First-principles data

Zr2TiFe3Si3 (zirconium titanium iron silicide) [Ima2, #46] | r2SCAN meta-GGA | magnetic moment 0.00 μ_B/atom
double perovskite lanthanum magnesium titanate | GGA-PBE | magnetic moment 0.00 μ_B/atom
Cs3Rb3Br4Cl2 [C2/m, #12] | GGA-PBE | magnetic moment 0.00 μ_B/atom
ytterbium orthovanadate [P4/nbm, #125] | r2SCAN meta-GGA | largest atom-resolved magnetic moment 0.94 μ_B